DFT results

PtIrNi6 in P4/mmm
functional: PBEsol
average volume per atom: 11.5 Å³ per atom

InP3N4 in Cm
functional: SevenNet-0 (machine-learned potential)
remark: doubtful: it relaxed to a cell whose proportions differ from the given one's by over 8%
average volume per atom: 13.1 Å³ per atom

CuPtBa2 in R3m, -0.75% (0001) biaxial strain
functional: PET-OMat-S (machine-learned potential)
average volume per atom: 37.1 Å³ per atom

Ga5H9 in I4mm
functional: rev-vdW-DF2
remark: doubtful
average volume per atom: 16.4 Å³ per atom

In2SeS in P-6m2
functional: r2SCAN+D4
average volume per atom: 28.3 Å³ per atom

Sn3HfS4Se2Te2 in Cm
functional: rev-vdW-DF2
average volume per atom: 26.5 Å³ per atom

LaW2Si2C in P4/mmm
functional: rVV10
average volume per atom: 16.7 Å³ per atom

Nb5TaP6 in Amm2
functional: PBEsol
average volume per atom: 15.6 Å³ per atom